DFT results

1. BaCu2GeO4 (I41/acd), (103) surface: r²SCAN+U (remark: perhaps lowered by a distortion) γ<sub>surf</sub> 0.5 J m-2
2. VBO<sub>4</sub> (P3<sub>1</sub>21), element: V: PBEsol, harmonic PBEsol rms displacement of V along one axis at 298 K 0.083 Å
3. CsSbCl3 (Pm-3m): r²SCAN+rVV10 V/N 33 Å3/atom
4. C<sub>10</sub>H<sub>17</sub> (P-1), (110) face: r²SCAN+rVV10 VBM depth below vacuum 5.0 eV